Simulation summary

Compound, Space group, Theory, Formation energy [eV/atom]
Sr2CrWO6, P21/c, r²SCAN+U, -2.79
hexagonal ScTi₅, P-62m, r²SCAN, 0.05